According to r2SCAN, BaLaPd$_{4}$GeSi$_{3}$ (space group No. 123) has a bulk modulus K of 72 GPa. At the r2SCAN level, Sc$_{2}$FeCo$_{5}$B$_{2}$ (space group No. 127) shows a crystal density of 6.94 g/cm3, an energy relative to the most stable decomposition products of 2 meV atom⁻¹, a cohesive energy E$_{c}$ of 5.28 eV per atom and a total DOS at the Fermi energy of 0.20 per eV per atom. According to r2SCAN, a ZrWMo(103) slab (space group No. 74) has a surface energy σ of 2.93 J m⁻². At the PBE0 level, Na$_{2}$Ca$_{11}$Mg$_{21}$Ga$_{2}$O$_{36}$ (space group No. 164) shows an enthalpy of formation of -2.69 eV per atom. According to r2SCAN, SnNb2O6 (space group C2/c) has a bulk modulus K of 112 GPa. At the r2SCAN level, a Rb$_{2}$CdSn$_{2}$S$_{4}$(100) slab (space group No. 45) shows a surface energy σ of 0.16 J m⁻². At the r2SCAN level, CuNi$_{15}$Th$_{16}$N$_{32}$ (space group No. 87) shows an enthalpy of formation of -1.06 eV per atom. According to r2SCAN, germanium dioxide (GeO$_{2}$) (space group No. 60) has a crystal density of 6.29 g/cm3 and a cohesive energy E$_{c}$ of 4.98 eV per atom. Experiment gives GeO2 (phase not stated) a density of 4.28 g/cm³. Experiment gives GeO2 (rutile, P42/mnm) a cohesive energy of 340.9 kcal/mol. According to r2SCAN, Hf3TaFe4Sn4 (space group P-43m) has a cell volume per atom of 19.5 Å^3/atom. According to r2SCAN, Nb3Sn2B4 (space group Cmmm) has an enthalpy of formation of -0.52 eV per atom. At the r2SCAN+rVV10 level, germanium disulfide (GeS$_{2}$) (space group No. 11) shows a crystal density of 3.42 g/cm3, an energy relative to the most stable decomposition products of 54 meV atom⁻¹ and a cohesive energy E$_{c}$ of 3.75 eV per atom. Experiment gives GeS2 (orthorhombic, Fdd2) a density of 2.94 g/cm³ (single crystal). Experiment gives GeS2 (phase not stated) a cohesive energy of 3.63 eV per atom (heats of formation). At the r2SCAN level, AcRu2Ge2 (space group I4/mmm) shows a bulk modulus K of 111 GPa.